Calculated properties

Crystal, Symmetry, Case, Method, Calculated bandgap [eV]
Hf2NiP, P21/m, -, OFR2, 0.00
titanium orthosilicate (TiSiO4), P-42_1m, "(100)-oriented surface, 4.4 Å thick", HSE12, 5.57
NbPd2, I4/mmm, -, PBEsol, 0.00
YAuSi (10-10) surface, P-62m, 6.0 Å thick, HSE06, 0.00